{"compound": "tetragonal Cu2PbTlF8", "space_group": "I-4, tetragonal", "method": "r²SCAN", "computed band gap in the semiconducting spin channel [eV]": 1.80}
{"compound": "orthorhombic Fe4Hf3Ge4", "space_group": "Immm, orthorhombic", "method": "r²SCAN", "plasma frequency [eV]": 2.28, "r.m.s. Fermi speed [×10⁵ m/s]": 2.74, "ρλ [×10⁻¹⁶ Ω m²]": 27.5, "minimum plasma energy ħω_p [eV]": 1.91, "ωp,max [eV]": 2.46, "resistivity–mean free path product along the best axis [×10⁻¹⁶ Ω m²]": 24.2}